{"compound": "Ni8Ir2Zn intermetallic", "space_group": "C2/m", "method": "r²SCAN", "density of states at the Fermi level [per eV per atom]": 0.97}